Simulation summary

6H-carborundum
functional: DFT-PBEsol
remark: doubtful: it includes the strain energy of another functional's geometry
ΔE relative to Cm: -579.1 meV per atom

zinc blende SiSn
functional: r2SCAN+rVV10
ΔE relative to Cm: 29.65 meV per atom

GaAlN2 (P3m1)
functional: DFT-PBE
ΔE relative to Cm: 3.15 meV per atom

BAlN2 (P3m1)
functional: RPBE
ΔE relative to Cm: 35.32 meV per atom

trigonal ZnMgO₂ (P3m1, trigonal)
functional: AM05
ΔE relative to Cm: -1.30 meV per atom

orthorhombic zinc metasilicate (Ibam, orthorhombic)
functional: rigid-ion Morse (force field)
ΔE relative to Cm: -233.7 meV per atom

wurtzite ZnS (P63mc), started as wurtzite
functional: DFT-r2SCAN
ΔE relative to Cm: 1.37 meV per atom

rhombohedral AlInSb₂ (R3m, rhombohedral)
functional: DFT-PBEsol
ΔE relative to Cm: -94.10 meV per atom

cubic NbY (Pm3̄m, cubic)
functional: PET-OMat-S (machine-learned potential)
ΔE relative to Cm: 249.6 meV per atom

Cd2SeTe (P3m1)
functional: revTPSS
remark: doubtful: it includes the strain energy of another functional's geometry
ΔE relative to Cm: 2.52 meV per atom

MgCdTe2 (I-42d)
functional: DFT-PBE
ΔE relative to Cm: -2.52 meV per atom

wurtzite SiGe (P63mc)
functional: PET-OMAD-S (machine-learned potential)
ΔE relative to Cm: 4.48 meV per atom